DFT results

Within ωB97M-V//ωB97X-D3(BJ), the formation of the CrO2Cl⁺/Cl⁻ ion pair in electron collisions with free CrO2Cl2 molecules (remark: not checked against measurements) is found to have a thermochemical threshold energy at 0 K of 9.96 eV.
Within PBE0-D3(BJ)//ωB97X-D3(BJ), PF3⁻ formation from RhCl(PF3) by gas-phase DEA with loss of neutral RhCl (remark: not checked against measurements; a ground state's spin is unsure) is found to have a thermochemical threshold energy at 0 K of 2.11 eV.
the gas-phase electron-impact dissociative ionization e + InCl2(AsH3) → InCl2⁺ + AsH3 + 2e was studied in ωB97M-V//ωB97X-D3(BJ) (remark: not checked against measurements), where its thermochemical threshold energy at 0 K equals 8.44 eV.
the gas-phase dissociative electron attachment e⁻ + Rh(allyl)(CO) → Rh(allyl)⁻ + CO was studied in CCSD(T)//ωB97X-D3(BJ) (remark: not checked against measurements), where its thermochemical threshold energy at 0 K equals 1.61 eV.
Within r2SCAN-D4//ωB97X-D3(BJ), NH2⁻ formation from NiI(NH2) by gas-phase DEA with loss of neutral NiI (remark: not checked against measurements) is found to have a thermochemical threshold energy at 0 K of 2.69 eV.
Within B2GP-PLYP-D3(BJ)//ωB97X-D3(BJ), the gas-phase dissociative ionization e⁻ + Ru(EtCp)(CO) → Ru(EtCp)⁺ + CO + 2 e⁻ (remark: not checked against measurements) is found to have a thermochemical threshold energy at 0 K of 7.93 eV.
the gas-phase dissociative electron attachment e⁻ + MoCl5(NHtBu) → MoCl4(NHtBu)⁻ + Cl was studied in B2GP-PLYP-D3(BJ)//ωB97X-D3(BJ) (remark: not checked against measurements; the neutral has a lower form), where its thermochemical threshold energy at 0 K equals -1.87 eV.
Within CCSD(T)//ωB97X-D3(BJ), the reaction GeH(CF3)(g) + e⁻ → Ge(CF3)(g) + H⁻(g) (remark: not checked against measurements) is found to have a thermochemical threshold energy at 0 K of 2.22 eV.
the gas-phase ion-pair process e⁻ + In(NH2)2 → In(NH2)⁺ + NH2⁻ + e⁻ was studied in ωB97M-V//ωB97X-D3(BJ) (remark: not checked against measurements), where its thermochemical threshold energy at 0 K equals 8.44 eV.
Within PBE0-D3(BJ)//ωB97X-D3(BJ), the gas-phase DEA channel TaF5(PH3) + e⁻ → TaF5⁻ + PH3 (remark: not checked against measurements) is found to have a thermochemical threshold energy at 0 K of -0.53 eV.
Within ωB97M-V//ωB97X-D3(BJ), the reaction V(O)H2(g) + e⁻ → VH2(g) + O⁻(g) (remark: not checked against measurements; unsure, as CCSD(T) disagrees) is found to have a thermochemical threshold energy at 0 K of 4.51 eV.
the gas-phase ion-pair formation e⁻ + SiH2(OEt) → SiH2⁻ + OEt⁺ (rearranged) + e⁻ was studied in PBE0-D3(BJ)//ωB97X-D3(BJ) (remark: not checked against measurements), where its thermochemical threshold energy at 0 K equals 8.87 eV.
the gas-phase dissociative ionization e⁻ + In(MeCp)Me2 → InMe2 + MeCp⁺ + 2 e⁻ was studied in B2GP-PLYP-D3(BJ)//ωB97X-D3(BJ) (remark: not checked against measurements; a ground state's spin is unsure), where its thermochemical threshold energy at 0 K equals 10.50 eV.
Within B2GP-PLYP-D3(BJ)//ωB97X-D3(BJ), the gas-phase dissociative ionization e⁻ + HNO → NH + O⁺ + 2 e⁻ (remark: not checked against measurements) is found to have a thermochemical threshold energy at 0 K of 18.51 eV.
Within ωB97M-V//ωB97X-D3(BJ), the gas-phase dissociative electron attachment e⁻ + AsHMe → AsMe + H⁻ (remark: not checked against measurements) is found to have a thermochemical threshold energy at 0 K of 2.13 eV.
the dissociative (e,2e) reaction of gas-phase AsI leading to I⁺ and atomic As was studied in B2GP-PLYP-D3(BJ)//ωB97X-D3(BJ) (remark: not checked against measurements), where its thermochemical threshold energy at 0 K equals 12.33 eV.